Rh₃S₈ (R-3) by PET-MAD-S 1.6 (machine-learned potential) -> ΔH_f -0.5 eV/atom
Hf₃ZrN₃ (R3m) by PBEsol -> ΔH_f -1.6 eV/atom
V₃Cr₆Mo₃Ge₄ (P1) by r2SCAN -> ΔH_f -0.1 eV/atom
Rb₂AuCl (R-3m) by r2SCAN -> ΔH_f -1.2 eV/atom
Mg₃LaAl₈ (P3m1) by LDA -> ΔH_f -0.1 eV/atom
Pd2PtZn2O8 (C2/m) by MACE-MPA-0 (machine-learned potential) -> ΔH_f -0.8 eV/atom
Ir₅Al₆ (Immm) by SevenNet-0 (machine-learned potential) -> ΔH_f -0.9 eV/atom
Co₄PtAl₅ (P4/mmm) by r2SCAN -> ΔH_f -0.6 eV/atom
Co₂Pt₇ (Fmmm) by SOGGA (remark: doubtful: it includes the strain energy of another functional's geometry) -> ΔH_f 0.0 eV/atom
ZrCuGa (Pnma) by r²SCAN+SOC (remark: doubtful: it includes the strain energy of another functional's geometry) -> ΔH_f -0.5 eV/atom
Pt₃Au₂Cu₄ (C2/m) by BEEF-vdW (remark: doubtful: it includes the strain energy of another functional's geometry) -> ΔH_f -0.1 eV/atom
Cu₂HgSiSe₂Te₂ (Fmm2) by r2SCAN -> ΔH_f -0.2 eV/atom
Ga₃Al₂As₃Sb₂ (Cm) by r2SCAN -> ΔH_f -0.4 eV/atom
InAl3PAs3 (R3m) by PBEsol -> ΔH_f -0.4 eV/atom
Ba2Sr3Ta4O15 (P3m1) by SevenNet-l3i5 (machine-learned potential) -> ΔH_f -3.0 eV/atom
ScGeBiTe₄ (R3m) by r²SCAN+rVV10 -> ΔH_f -0.6 eV/atom